bare germanium (001) wafer surface, 2×1 reconstructed, reaction In (adatom) + Ge (top layer) → In (top layer) + Ge (adatom) (incorporation of an adatom), A = 2.56 nm² per surface cell
functional: rev-vdW-DF2//r2SCAN+rVV10
remark: not checked against measurements
incorporation energy (negative if favorable): 0.35 eV